{"formula": "the reaction CHCHCHCHCH* + O* → CHCHCHCHC* + OH* on Ir(111)", "xc": "harmonic transition-state theory on rev-vdW-DF2", "remark": "this method missed its lab check on barriers", "log10 of the forward rate coefficient in s⁻¹ per surface site at 200 °C, for unit coverages of the reactants": -0.1, "log10 of the forward rate coefficient in s⁻¹ per surface site at 300 °C, for unit coverages of the reactants": 2.2, "log10 of the forward rate coefficient in s⁻¹ per surface site at 400 °C, for unit coverages of the reactants": 3.9, "log10 kb (s⁻¹ per site, unit coverages) at 300 °C": 2.0}
{"formula": "reaction CH2CHCHCH2* + O* → CH2CHCHCH* + OH* on the Ru(10-15) surface", "xc": "harmonic transition-state theory on RPBE//rev-vdW-DF2", "log10 of the forward rate coefficient in s⁻¹ per surface site at 200 °C, for unit coverages of the reactants": -9.2, "log10 of the forward rate coefficient in s⁻¹ per surface site at 300 °C, for unit coverages of the reactants": -5.4, "log10 of the forward rate coefficient in s⁻¹ per surface site at 400 °C, for unit coverages of the reactants": -2.7, "log10 kb (s⁻¹ per site, unit coverages) at 300 °C": 2.4}
{"formula": "the reaction Al(N(CH3)2)* → Al* + N(CH3)2* on Mo(111)", "xc": "harmonic transition-state theory on r²SCAN+rVV10//rev-vdW-DF2", "remark": "the same calculation in rev-vdW-DF2 missed its lab check on barriers", "log10(kf/s⁻¹) at 200 °C": 8.4, "log10(kf/s⁻¹) at 300 °C": 9.3, "log10(kf/s⁻¹) at 400 °C": 9.9, "log10 kb (s⁻¹ per site, unit coverages) at 300 °C": 7.4}
{"formula": "surface decomposition of SiClI* to SiI* + Cl* on the Si termination of NiSi2(111)", "xc": "harmonic transition-state theory on r²SCAN+rVV10//rev-vdW-DF2", "remark": "the same calculation in rev-vdW-DF2 missed its lab check on barriers", "log10(kf/s⁻¹) at 200 °C": 10.2, "log10(kf/s⁻¹) at 300 °C": 10.6, "log10(kf/s⁻¹) at 400 °C": 10.9, "log10 kb (s⁻¹ per site, unit coverages) at 300 °C": 6.6}
{"formula": "reaction CH3C(CH3)N* + O* → CH3C(CH2)N* + OH* on the W(110) surface", "xc": "harmonic transition-state theory on r²SCAN+rVV10//rev-vdW-DF2", "remark": "the same calculation in rev-vdW-DF2 missed its lab check on barriers", "log10 of the forward rate coefficient in s⁻¹ per surface site at 200 °C, for unit coverages of the reactants": -0.8, "log10 of the forward rate coefficient in s⁻¹ per surface site at 300 °C, for unit coverages of the reactants": 1.5, "log10 of the forward rate coefficient in s⁻¹ per surface site at 400 °C, for unit coverages of the reactants": 3.1, "log10 kb (s⁻¹ per site, unit coverages) at 300 °C": 6.2}
{"formula": "reaction Al(CH3)* + H* → Al* + CH4* on Al-terminated θ-CuAl2(001)", "xc": "harmonic transition-state theory on r²SCAN+rVV10//rev-vdW-DF2", "remark": "the same calculation in rev-vdW-DF2 missed its lab check on barriers; a lower minimum lies just before the saddle", "log10 of the forward rate coefficient in s⁻¹ per surface site at 200 °C, for unit coverages of the reactants": -4.5, "log10 of the forward rate coefficient in s⁻¹ per surface site at 300 °C, for unit coverages of the reactants": -1.6, "log10 of the forward rate coefficient in s⁻¹ per surface site at 400 °C, for unit coverages of the reactants": 0.5}
{"formula": "the reaction Ta(CH3O)3(NH)* → Ta(CH3O)2(NH)* + CH3O* on N-terminated ε-TaN(10-11)", "xc": "harmonic transition-state theory on r²SCAN+rVV10//rev-vdW-DF2", "remark": "the same calculation in rev-vdW-DF2 missed its lab check on barriers", "log10(kf/s⁻¹) at 200 °C": 7.5, "log10(kf/s⁻¹) at 300 °C": 8.6, "log10(kf/s⁻¹) at 400 °C": 9.4, "log10 kb (s⁻¹ per site, unit coverages) at 300 °C": -0.3}
{"formula": "surface decomposition of MoOCl2* to MoCl2* + O* on the Si termination of Mo3Si(110)", "xc": "harmonic transition-state theory on RPBE//rev-vdW-DF2", "log10(kf/s⁻¹) at 200 °C": 8.6, "log10(kf/s⁻¹) at 300 °C": 9.3, "log10(kf/s⁻¹) at 400 °C": 9.8, "log10 kb (s⁻¹ per site, unit coverages) at 300 °C": 10.4}